Computed values

Crystal  Symmetry  Theory  Remark  E_f [eV atom⁻¹]
Ba2EuCu6Al3  C2/m  PBEsol  -  -0.2
AuSrZn  Pnma, no. 62  PBEsol  -  -0.6
ordered Ga₀.₄Al₀.₆N  C2/m, no. 12  r2SCAN+D3(BJ)-ATM  -  -1.0
Pt5Au  P4/mmm  PBEsol  -  0.0
ordered InP₀.₅Sb₀.₅  I4̄2d, no. 122  r2SCAN  -  -0.3
Ba₃O₉Ru₂Zr  P6₃/mmc, no. 194  MS0  doubtful: it includes the strain energy of another functional's geometry  -2.5
NbO₉Sr₃TaZn  P3m1, no. 156  HSE06  -  -2.9
Ru2Co2NiAl5  R-3m  SevenNet-l3i5 (machine-learned potential)  -  -0.7
Ni₂Si₆Ti  P3̄m1, no. 164  HSE06  doubtful: it includes the strain energy of another functional's geometry  -0.3
Ag₂Rb₂Se₄Th  C2/m, no. 12  r2SCAN  -  -1.3
Cu₆Ni₂Ru  Immm, no. 71  MACE-MPA-0 (machine-learned potential)  -  0.1
C₃Nb₂Ta₂  R3̄m, no. 166  PET-OMAD-S (machine-learned potential)  -  -0.6
Cl₆IrLi₂  R3̄, no. 148  r2SCAN+D3(BJ)  -  -1.3
As₃Ca₂Li₈P  Pm, no. 6  PBEsol  -  -0.8
ZnHgPb8Se8Te2  Amm2  rMS-RPBEl  doubtful: it includes the strain energy of another functional's geometry  -0.3
MoO₁₂RuSr₄Ti₂  I4/mmm, no. 139  MS2  doubtful: it includes the strain energy of another functional's geometry  -2.9